Calculations on ordered Ge0.25Si0.75O2 in C2/m (-1% biaxial strain parallel to (100)) with CHGNet 0.3.0 (machine-learned potential) yield an E_strain of 2.185 meV/atom and a mean biaxial stress (tension positive) of -3.946 GPa.
With DFT-PBEsol, we obtain for ThAu2 in P6/mmm (at 6 GPa) a density of states N(E) averaged over approximately E_F ± 0.2 eV of 0.592 states/eV per atom and an average Fermi velocity of 5.092 10⁵ m/s.
With MACE-MPA-0 (machine-learned potential), we obtain for Y2MgSnO6 in P4/mmm an E_form of -2.58 eV atom⁻¹.
As measured, unstrained BaTiO3 (Pm-3m) has a band gap of 3.41 eV (thermal gap from high-temperature equilibrium conductivity (above 600 C), conductivity minimum vs PO2). With DFT-PBEsol, we obtain for cubic barium titanate in Pm-3m (+3% biaxial strain parallel to (110)) a computed E_g^dir of 1.523 eV.
Calculations on ordered LiCl0.75Br0.25 in C2/m (+2.4% (010) biaxial strain, out-of-plane dimension fixed) with DFT-PBEsol (remark: doubtful) yield a harmonic average of the effective mass of holes over crystal directions of 1.006 m_0.
Calculations on HfZr2TiSi4 in Pmm2 (at 6 GPa) with DFT-r2SCAN yield a density of states N(E) averaged over approximately E_F ± 0.2 eV of 0.363 states/eV per atom.
With DFT (LDA), we obtain for Sn2Si2CGe3 in Amm2 (uniaxial strain ε = +0.5% along [010]) a density of states N(E) averaged over approximately E_F ± 0.2 eV of 0.120 states/eV per atom.
With DFT-PBEsol, we obtain for BaSrHf2O6 in P4/mmm (+1.5% biaxial strain parallel to (110)) a cell parameter a of 4.136 Å, a c of 8.373 Å, a crystal density of 7.863 g/cm³, a mean NN distance of 2.236 Å, a shortest center-to-vertex distance in the Ba coordination polyhedron of 2.888 Å and a longest Ba bond length in the first coordination shell of 2.982 Å.
With DFT-PBEsol, we obtain for VMo3C2 in Pc (-1% biaxial strain parallel to (001)) an atomic volume of 11.7 Å³ per atom.
Calculations on RuIr2NbO8 in Cmm2 (+0.5% biaxial strain parallel to (001)) with DFT-PBEsol yield a longest Ir bond length in the first coordination shell of 2.070 Å and an out-of-plane strain ε_⊥ for the (001) orientation of -0.500 %.
In experiments on unstrained Bi2O3 (α, monoclinic, P21/c), the band gap is 2.8 eV. With PBE+D3, we obtain for epsilon-bismuth oxide (+1% (100) biaxial strain, out-of-plane dimension fixed) a computed energy band gap of 2.33 eV.
Calculations on NbReGe2Si2 in Cm (+0.5% biaxial strain in the (001) plane) with DFT-PBE yield a density of states N(E) averaged over approximately E_F ± 0.2 eV of 0.242 states/eV per atom.